Simulation summary

CaPt2AlGe (space group P4/nmm), neutral Al vacancy, 30-atom cell, from the pure elements | PET-OMAD-S (machine-learned potential) | defect formation energy: 2.47 eV
Hf2TaGe2 (space group P4/mbm), (101) surface, 9.8 Å film | SevenNet-0 (machine-learned potential) | surface energy: 1.98 J/m2
Be5Zn5S8Te2 (space group Cm), Cu substituting for Zn (site 3 of 5), 1 in 10 | RS-DDH (remark: doubtful) | net spin moment of the cell: 0.000 μB | largest spin moment on one atom: 0.124 μB
La2Pt5Zn5 (space group Pmmm), neutral La vacancy (next to 6 Pt and 12 Zn), 24-atom cell, from the pure elements | HSE06 hybrid DFT (remark: doubtful: it includes the strain energy of another functional's geometry) | defect formation energy: 4.30 eV
Mg3Sc4Cu (space group P4/mmm), neutral Mg vacancy (12-fold site), 32-atom cell | GGA-PBEsol | density of states within about 0.4 eV of the Fermi level: 1.154 states/eV per atom
Nb₂Pt₃ (space group Immm) | PET-MAD-S 1.6 (machine-learned potential) | shear modulus (Hill average): 97.25 GPa | Young's modulus (Hill average): 252.5 GPa | Poisson's ratio (Hill average): 0.298 | longitudinal speed of sound in a polycrystal: 4.609 km/s | transverse speed of sound in a polycrystal: 2.472 km/s | elastic Debye temperature: 325.6 K
Ti8Si (space group I4/mmm), (100) surface, 4.3 Å film | HSE06 hybrid DFT | density of states within about 0.2 eV of the Fermi level: 0.690 states/eV per atom
BaPtGa₃(100) (space group I4mm), 11.2 Å thin film | GGA-PBEsol | work function: 3.61 eV
FeCo8 (space group I4/mmm), (100) surface, 3.7 Å film | GGA-PBEsol | surface energy: 2.97 J/m2
ordered Ta₀.₈₁₂₅Nb₀.₁₈₇₅ (space group Amm2), neutral niobium-site vacancy (V_Nb) (next to 2 Nb and 6 Ta), 32-atom host supercell | HSEsol (remark: doubtful) | density of states within about 0.4 eV of the Fermi level: 0.975 states/eV per atom
CdAl₄As₄Se (space group Cm) | HSE06 hybrid DFT (remark: doubtful) | mean electron mass: 0.34 m_e
Ti₅Ta₅W₂ (space group C2/m), neutral tantalum antisite on the titanium site (Ta_Ti) (next to 6 Ta, 4 Ti and 4 W), 36-atom host supercell | HSE06 hybrid DFT | density of states within about 0.4 eV of the Fermi level: 0.964 states/eV per atom
SrAu₄Sn (space group F-43m), substitutional barium impurity at the strontium site (Ba_Sr), substituted fraction x = 1/4 | HSE06 hybrid DFT (remark: doubtful: it includes the strain energy of another functional's geometry) | substitution energy: 0.24 eV
V3MoB4 (space group Pm) | r2SCAN meta-GGA | energy of formation: -0.82 eV/atom
SnHgSe2 (space group R3m), sheet, 1 layer | SevenNet-0+D3(BJ) (machine-learned potential) | energy of formation: -0.11 eV/atom
AuIn₃SnSb (space group Pmm2) | HISS | density of states within about 0.4 eV of the Fermi level: 0.419 states/eV per atom